InCu$_2$Mg, (110)-cut slab, ~11 Å thick, outermost Cu replaced by Ag; r²SCAN; calculated band gap: 0.0 eV
Ce4CuPt3In2 in Amm2; HSE12s; calculated band gap: 0.0 eV
tetragonal CuAgLa$_2$(1 1 0) slab in P4/mmm, thickness t = 13.1 Å; r2SCAN+SOC; calculated band gap: 0.0 eV
orthorhombic Cu$_2$GeS$_2$Te in Imm2; DFT-LDA; calculated band gap: 0.0 eV
tetragonal ordered FeGe$_{0.5}$Si$_{0.5}$(1 1 0) slab in P4/mmm, thickness t = 9.9 Å; HSE; calculated band gap: 0.0 eV
tetragonal In$_4$AuCu in I422; HSE; calculated band gap: 0.0 eV
Sc2InAlN4 in P4/mmm, (110) surface, 6.7 Å film; HSE; calculated band gap: 1.4 eV
Bi$_2$Pd$_5$Sr, (001)-cut slab, ~12 Å thick, indexed on the ordered crystal's axes; HSE; calculated band gap: 0.0 eV
YInSe3 in P21/m, (100) surface, 20.9 Å film; HSE12; calculated band gap: 2.8 eV
orthorhombic potassium cuprate(III) in Cmcm, (1 0 0) surface, thickness t = 8.9 Å; HSE; calculated band gap: 2.5 eV
Hf2Mn3Fe, (10-10) film, about 12 Å thick (on the ordered crystal's own axes), with Ti for the outermost Mn; BLYP; calculated band gap: 0.0 eV
tetragonal Cu$_5$Mo(1 1 0) slab in P4/mmm, thickness t = 5.4 Å; r²SCAN; calculated band gap: 0.0 eV